First-principles data

Crystal & Symmetry & Case & Theory & Remark & Result \\
\hline
bare Ir(111) substrate & - & ordered monolayer of the carboxylic acid C13H26O2 (R-COOH → RCOO* + ½ H2, R = dodecyl) & rev-vdW-DF2 & not checked against measurements; a thicker slab probably binds a little more strongly; a small difference, which magnifies errors & reaction energy per added molecule (on going from 3.93 to 4.49 per nm², negative if favourable) -2.1 eV; reaction energy per added molecule (on going from 4.49 to 5.24 per nm², negative if favourable) -0.9 eV \\
amorphous Ga-Zn oxide (Ga:Zn = 1:1) & - & Ga atom (bonded to 4 O; 3.85 Å from the defect) (the higher in coupling of 2 such) at an O vacancy holding two H (charge +2; as one H on metal and a hydroxyl; the missing O was bonded to 2 Ga and 1 Zn; nearest metals Zn at 1.7 Å, Ga at 1.8 Å, Ga at 3.0 Å, Ga at 3.1 Å and Ga at 3.6 Å) & DFT-r2SCAN & such values missed their lab check; a learned potential made the glass; includes a lasting rearrangement of the glass & quadrupole coupling C_Q of ⁷¹Ga 10.6 MHz; field-gradient asymmetry η 0.72 \\
bare monoclinic WO3(001) & - & reaction TiCl4 → TiCl3* + Cl* (dissociative adsorption), 1.08 nm² cell & HSE06-D3(BJ)//r²SCAN+rVV10 & not checked against measurements & adsorption energy before reaction (negative if bound) -1.08 eV; reaction energy (from the separated reactants to the product) -0.68 eV; reaction energy (from the separated reactants to the product, at the best site found) -0.56 eV \\
*CH$_{3}$CH(CH$_{3}$)OH → *CH$_{3}$CH(CH$_{3}$)O + *H on CH$_{3}$*-precovered Ru(0001), 5.9 CH$_{3}$* nm⁻² & - & A = 1.02 nm² & harmonic transition-state theory on rev-vdW-DF2 & this method missed its lab check on clean surfaces' barriers; any barrier to entering the layer is left out; may be too fast, as any rise to the separated fragments isn't counted & log10 of the reaction probability per collision from the gas (300 °C, if the layer doesn't block it) -2.4 \\
wurtzite aluminum nitride & P6$_{3}$mc & Y–B complex (YAl–BAl), charge -1, spin 1/2, about Cs symmetry, nucleus: N with 1 B at 1.52 Å, 2 Al at 1.86 Å and 1 Y at 2.17 Å, 1.52 Å from the atom with the most spin & DD-PBE0 on HSE06 geometries & the sign means little, as η is near 1 & quadrupole coupling eQVzz/h of ¹⁴N 1.47 MHz \\
the reaction Si2H6* → SiH3SiH2* + H* on Si-terminated MnP-type RhSi(011) (axes b < a < c) precovered with 4.4 PF3 per nm² & - & 1.58 nm² cell & harmonic transition-state theory on rev-vdW-DF2 & this method missed its lab check on clean surfaces' barriers; any barrier to entering the layer is left out & log10 of the reaction probability per collision from the gas (300 °C, if the layer doesn't block it) -2.5 \\
In-Zn-O in the amorphous phase (In:Zn at. ratio 5:1) & - & O atom (bonded to 1 In and 3 Zn; 3.23 Å from the defect) at an O vacancy (charge 0; the missing O was bonded to 1 In and 2 Zn; nearest metals Zn at 1.6 Å, Zn at 1.6 Å, In at 1.8 Å, In at 3.1 Å and In at 3.6 Å) & LAK on r²SCAN geometries & such values missed their lab check; a learned potential made the glass & quadrupole coupling C_Q of ¹⁷O 2.89 MHz \\
low-cristobalite SiO$_{2}$(101) with 4.9 single silanol groups per square nanometre & - & reaction O-GaMe2* + O3 → O-GaMe(OOOMe)* (oxidant's insertion; following O-H* + GaMe3 → O-GaMe2* + CH4; the grafted Ga is bonded to one O and one OH of the surface), surface supercell of 1.63 nm² & r²SCAN+rVV10 & - & zero-point correction to the reaction energy (from the separated reactants to the product) 0.16 eV \\
bare bixbyite In2O3(111) & - & F atom (in F5Mo; bonded to Mo; one of 2 alike) of reacted MoF6 (split into F5MoO (with O from the slab, on In) and F (on In)), coverage 0.56 per nm² & PBEsol ΔSCF on r²SCAN+rVV10 geometries & its lab check passed, but had no case like this; other products may be lower; less sure, as electrons probably drifted into a level that the hole pulls down & core-level F 1s binding energy (from the vacuum level of the adsorbate-free surface, calibrated to one measured line) 691.04 eV \\
N_O with added H near the a-HfO$_{2}$/a-In$_{3}$GaZn$_{2}$O$_{8}$ interface & - & d$_{int}$ = 0.5 Å (in a-In$_{3}$GaZn$_{2}$O$_{8}$, from interface #1) & HISS & one site in one model; the passivant doesn't stay bonded at the defect; not checked against measurements & binding energy (positive if bound) relative to a free H atom (charge +1 before and after) 3.88 eV \\
4H-SiC(0001), with one OH on each top Si atom & - & ordered monolayer of the aminosilane C10H16F9NSi (O-H* + R-SiMe2(NMe2) → O-SiMe2R* + HNMe2, R = 1H,1H,2H,2H-perfluorohexyl), 3.05 molecules per nm², 1 per cell & BEEF-vdW on rev-vdW-DF2 geometries & not checked against measurements; on the hexagonally stacked one of this polytype's two terraces & reaction energy per molecule (from the uncoated surface and the gas, negative if favourable) -0.32 eV \\
the gas-phase dissociative ionization e⁻ + Fe(C2Me2)(CO)4 → Fe(CO)4⁺ + MeC≡CMe + 2 e⁻ & - & C2Me2: 2-butyne & PBE0-D3(BJ)//ωB97X-D3(BJ) & not checked against measurements; the double hybrid and the other functionals disagree; a ground state's spin is unsure & thermochemical threshold energy at 0 K 8.33 eV \\